Simulation summary

dried amorphous SiO2, with strained, exposed Si and 1.4 free OH per nm², C atom (bonded to 3 H and N; one of 6 alike) of intact adsorbed HfCp(NMe2)3, coverage 0.69 per nm² by PBEsol ΔSCF on r2SCAN+rVV10 geometries (remark: its lab check passed, but had no case like this; one small patch, and a learned potential made the glass; the surface is metastable, as it has a lower form; partly dissociated, with a bond stretched by over 18%) => carbon 1s ionisation energy referred to the adsorbate-free surface's vacuum level after calibration against a single measured line 291.52 eV